Computed values

crystal	space group	functional	magnetic moment [Bohr magnetons per atom]
EuIrGe₂	Cmcm, No. 63	r²SCAN	0.00
NbVFe₂	P4/mmm, No. 123	r²SCAN	0.59
Eu2PtH4	I4/mmm	r²SCAN	2.00
YCoC₂	Cc, No. 9	r²SCAN	0.00